DFT results

Within evGW0@r²SCAN, an isolated sheet of ordered InTe0.5Se0.5 in P-3m1 (1L nanosheet) is found to have a calculated band gap of 2.69 eV.